First-principles data

| crystal | symmetry | case | functional | remark | result |
|---|---|---|---|---|---|
| aqueous-phase germanium–silicon bond oxidation of Ge(SiH3)3-SiH3 (a model cluster for SiGe) with H2O2 as the oxidant and F⁻ present | - | stepwise oxidation mechanism, with 3 additional explicit waters, etchant as a preformed complex at 1 M | B3LYP-D4/C-PCM | this method missed its lab check; ωB97M-V's barriers for Ge and SiGe are far above those from measured etch rates | Gibbs free energy increase at 25 °C between the two points that define the ωB97M-V barrier 91.9 kJ/mol |
| bulk Y2O3 | Ia-3 | etch reaction 1/2 Y2O3(s) + 3 CF3COOH(g) → Y(CF3COO)3(g) + 1.5 H2O(g) | rev-vdW-DF2//r2SCAN+rVV10 | only r2SCAN+rVV10 has a lab check's verdict | overall reaction energy per atom removed 0.39 eV |
| monoclinic IGZO | No. 10 | Mg–W defect pair (Mg(Zn)–W(In)), Ga and Zn ordered in rows, charge +1, spin 1, on the In site with 6 O at a mean 2.19 Å, about C1 symmetry, nucleus: W with 6 O at 2.02 to 2.12 Å, part of the defect and with the most spin | r2SCAN on HSE06 geometries | sensitive to the k-mesh | ∫(ρ↑ − ρ↓) dV over the atom's Voronoi cell 1.489 electrons |
| Pt(111) under a biaxial tensile strain of 1.5% | - | - | r2SCAN+rVV10 | the slab's magnetism may be an artefact | workfunction 5.76 eV |
| TiN(111) with a complete NH monolayer at the would-be N positions | - | Al atom (in C2H6Al; bonded to 2 C, and to 2 N of the surface) of the adsorbed product of the step N-H* + AlMe3 → N-AlMe2* + CH4, θ = 1.08 nm⁻² | r2SCAN ΔSCF on r2SCAN+rVV10 geometries | not checked against measurements; an idealized termination; the product may have lower forms | core-level Al 2p3/2 binding-energy shift (relative to Al bonded to 3 C in gaseous AlMe3, after adding the adsorbate-free surface's work function) -3.80 eV; initial-state part of the Al 2p3/2 shift (relative to Al bonded to 3 C in gaseous AlMe3, after adding the adsorbate-free surface's work function) -1.44 eV; final-state (screening) part of the Al 2p3/2 shift (relative to Al bonded to 3 C in gaseous AlMe3, after adding the adsorbate-free surface's work function) -2.36 eV |
| HfF4(-111) slab | - | reaction Hf* + 4 F* + 2 Sn(acac)2(g) → Hf vacancy + HfF2(acac)2(g) + 2 SnF(acac)(g) at a top Hf atom (originally bonded to 6 F), simulation cell with a 1.78 nm² cross-section parallel to the surface | ωB97M-V//r2SCAN+rVV10 | r2SCAN+rVV10 missed its lab check on which materials etch | overall reaction energy per atom removed 1.90 eV |
| hexagonal titanium disilicide | No. 180 | C40-type, sheared along [-12-10] on the (0001) plane, remaining stresses relaxed to zero | DFT-r2SCAN | - | shear component of the Cauchy stress at an imposed shear strain of 21% 14.7 GPa; shear component of the Cauchy stress at an imposed shear strain of 24.5% 16.8 GPa |
| bare (110) face of GaAs with +3.0% strain parallel to the surface | - | neutral C atom on As's site, cell cross-section 1.44 nm² parallel to the surface | HSE06-D3(BJ)//r2SCAN+rVV10 | r2SCAN+rVV10 missed its lab check; its electronic state is in doubt | energy change on moving the atom from the sixth layer to the top layer -0.40 eV; ΔE_seg from layer 6 to layer 2, negative when the atom prefers layer 2 -0.26 eV; E_seg (layer 6 → layer 3), negative if favorable 0.01 eV; ΔE(6→4), negative when favorable -0.06 eV |
| Si3N4 on the polar faces of GaN | - | N atom (bonded to 3 Ga at 1.87 to 1.88 Å; 3.6 Å from the defect's centre; 0.8 Å into the GaN from the interface at the N face (000-1) of GaN) at a Si dangling bond (backed by three N) (charge 0; spin moment 1 μB; 1.0 Å into the amorphous Si3N4 from the interface at the N face (000-1) of GaN) in a stack | PBEsol ΔSCF on HSE06 geometries | atoms' shifts narrowly missed their lab check; one small model of the interface; the mean of any spin-split line | N 1s core-level shift (CLS) from the mean binding energy inside the GaN in the absence of the defect -0.82 eV |
| silicon | - | Au–Si defect pair (Au(Si)–Si(i)), N↑ − N↓ equivalent to 0 μB at q = +1 and 1 μB at q = 0 | DFT-r2SCAN | it has rearranged away from the named sites; one charge is never the lowest (negative U) | total mass-weighted distortion ΔQ (+1/0) 16.41 amu^½ Å; largest atomic displacement between the +1 and 0 charge states 1.14 Å |
| aluminum-doped diamond (Fd-3m, 0.781% of C sites substituted, 1.4×10²¹ cm⁻³) | - | non-SOC calculation, ordered array of neutral impurities, host at its undoped r2SCAN lattice constants | TASK on r2SCAN geometries | not checked against measurements; its carriers are neither clearly free nor bound; the valence band edge is ill-defined | computed center of gravity of the minority-spin in-gap impurity band relative to the valence-band maximum 0.16 eV; computed E_min − EV for the minority-spin impurity band in the band gap -0.02 eV; computed highest energy of the dopant-induced gap band in the minority spin channel with respect to the VBM 0.45 eV; occupancy of the minority-spin in-gap impurity band 71 %; Al site-projected character of the minority-spin impurity band (IB) within the bandgap 11 %; in-gap IB weight on the NN atoms of Al (minority spin, ↓) 30 % |
| In-Ga-O in the amorphous phase (In:Ga at. ratio 2:1) | - | O atom (neighbours In at 2.05 Å (which has 4 O), Ga at 2.16 Å (5 O), In at 2.19 Å (5 O), In at 2.53 Å (6 O)), undefected host, quenched structure no. 6, broadening width 1 eV, energies corrected to reproduce the experimental peak in ZnO | LAK with a full core hole on r2SCAN geometries | not checked against measurements; a learned potential made the glass | maximum cross-section σ_max of the 1st of 3 O K-edge absorption peaks 1.01 Mb; O K-edge XAS peak cross-section (peak 2 of 3) 0.75 Mb; O K-edge absorption cross section at the 3rd of 3 peaks 0.57 Mb |